First-principles data

Formula	Symmetry	Case	Theory	Remark	Result	observed
ordered Hg0.125Zn0.875Se0.125Te0.875	Pm, No. 6	-	M08-HX	-	calculated maximum gap around the Fermi energy 4.027 eV; calculated HOMO-LUMO gap 4.027 eV	-
Cu2CdSnS3Se	Cm, No. 8	neutral interstitial S (S_i), supercell of 32 atoms	r2SCAN+rVV10	-	calculated maximum gap around the Fermi energy 0.241 eV; calculated HOMO-LUMO gap 0.241 eV	-
Sr4GeS5	I4, No. 79	-	MGGAC	-	calculated maximum gap around the Fermi energy 3.040 eV; calculated HOMO-LUMO gap 3.040 eV	-
scheelite-type zirconium silicate	-	-	TM	-	calculated maximum gap around the Fermi energy 4.292 eV; calculated HOMO-LUMO gap 4.292 eV	ZrSiO4 (amorphous): band gap = 6.0 eV
ordered Ga0.75Al0.25P	P3m1, No. 156	neutral missing Ga atom (v_Ga) (site 6 of 6), supercell of 48 atoms	DFT (LDA)	doubtful	calculated maximum gap around the Fermi energy 0.747 eV	-
La4N2Se3	C2/c, No. 15	Cl on the Se site (Cl_Se) (14-fold site), 1 of 12 replaced	DFT (PBEsol)	-	calculated maximum gap around the Fermi energy 1.569 eV; calculated HOMO-LUMO gap 0.000 eV	-
BeCdZn2S4	R3m	P substituting for S (next to 1 Be and 3 Zn), 1 in 16	DFT (r2SCAN)	doubtful: the moment doesn't fit the electron count, so bands are partly filled on this k-mesh	calculated maximum gap around the Fermi energy 1.882 eV; calculated HOMO-LUMO gap 0.000 eV	-
In4AlSb5	I-4	neutral In interstitial, 40-atom cell	DFT (PBEsol)	-	calculated maximum gap around the Fermi energy 0.270 eV; calculated HOMO-LUMO gap 0.000 eV	-
Ba3SrNb2O9 (barium strontium niobium oxide)	P-3m1, No. 164	Sc on the Nb site (Sc_Nb), 1 of 4 replaced	DFT (PBEsol)	-	calculated maximum gap around the Fermi energy 2.686 eV; calculated HOMO-LUMO gap 0.000 eV	-
Y4Al4O11 (yttrium aluminum oxide)	Pm, No. 6	-	HISS	-	calculated maximum gap around the Fermi energy 3.523 eV; calculated HOMO-LUMO gap 3.223 eV	-
CaCu3O4 (calcium copper oxide)	Cmmm, No. 65	-	DFT (LDA)	doubtful	calculated maximum gap around the Fermi energy 0.449 eV	-
Cd3ZnS2Te2	Pmm2	-	CAM-B3LYP	-	calculated maximum gap around the Fermi energy 3.797 eV; calculated HOMO-LUMO gap 3.797 eV	-